Simulation summary

At the r2SCAN level, GaCr$_3$HfSe$_8$ [R3m] shows a size of the spin moment per chromium atom with spin-orbit interaction included of 2.89 Bohr magnetons.
According to r²SCAN+rVV10, K$_2$TlCaCl$_6$ [P2$_1$/c] has a size of the spin moment per thallium atom with spin-orbit interaction included of 0.28 Bohr magnetons.
According to r2SCAN, Ti$_3$Zn$_2$Sn [Cmmm] has a size of the spin moment per titanium atom with spin-orbit interaction included of 0.96 Bohr magnetons.
According to r²SCAN+U, Ca$_2$CoIrO$_6$ [P$\bar{1}$] has a size of the spin moment per cobalt atom with spin-orbit interaction included of 2.57 Bohr magnetons, a size of the spin moment per iridium atom with spin-orbit interaction included of 1.03 Bohr magnetons and a size of the spin moment per oxygen atom with spin-orbit interaction included of 0.14 Bohr magnetons.
At the r²SCAN+U level, Ba$_2$CrUO$_6$ [Fm$\bar{3}$m] shows a size of the spin moment per chromium atom with spin-orbit interaction included of 2.44 Bohr magnetons and a size of the spin moment per uranium atom with spin-orbit interaction included of 0.82 Bohr magnetons.
According to r²SCAN+rVV10, MnInZrTe$_3$ [Cmcm] has a size of the spin moment per manganese atom with spin-orbit interaction included of 4.03 Bohr magnetons and a size of the spin moment per zirconium atom with spin-orbit interaction included of 0.34 Bohr magnetons.
According to r²SCAN+U, VSb$_3$(PO$_4$)$_6$ [R3] has a size of the spin moment per vanadium atom with spin-orbit interaction included of 1.56 Bohr magnetons and a total m$_s$ (with SOC) of 2.00 μB per formula unit.
At the r²SCAN+U+rVV10 level, TiIBr$_2$ [Amm2] shows a size of the spin moment per titanium atom with spin-orbit interaction included of 0.82 Bohr magnetons.
At the r2SCAN level, GdIr3B2 [P6/mmm] shows a size of the spin moment per gadolinium atom with spin-orbit interaction included of 7.17 Bohr magnetons and a total m$_s$ (with SOC) of 7.33 μB per formula unit.
According to r²SCAN+U, AgCoIrF$_6$ [P$\bar{3}$1c] has a size of the spin moment per cobalt atom with spin-orbit interaction included of 2.65 Bohr magnetons.
At the r²SCAN+U level, Cs$_2$TlCoF$_6$ [Immm] shows a size of the spin moment per cobalt atom with spin-orbit interaction included of 3.13 Bohr magnetons.
According to r2SCAN, IrWO$_6$ [P2$_1$/c] has a size of the spin moment per iridium atom with spin-orbit interaction included of 0.55 Bohr magnetons.
At the r2SCAN level, Hf2FeSi2 [C2/m] shows a size of the spin moment per iron atom with spin-orbit interaction included of 1.51 Bohr magnetons.
According to r²SCAN+rVV10, SrGa$_2$PaI$_8$ [P2/m] has a size of the spin moment per protactinium atom with spin-orbit interaction included of 0.95 Bohr magnetons and a total m$_s$ (with SOC) of 0.94 μB per formula unit.
According to r2SCAN, Ni$_4$PdPt [Pmmm] has a size of the spin moment per nickel atom with spin-orbit interaction included of 0.88 Bohr magnetons, a size of the spin moment per palladium atom with spin-orbit interaction included of 0.29 Bohr magnetons, a size of the spin moment per platinum atom with spin-orbit interaction included of 0.36 Bohr magnetons and a total m$_s$ (with SOC) of 3.85 μB per formula unit.
According to r2SCAN, La$_2$Mg$_4$FePt [Amm2] has a size of the spin moment per iron atom with spin-orbit interaction included of 2.73 Bohr magnetons and a total m$_s$ (with SOC) of 2.18 μB per formula unit.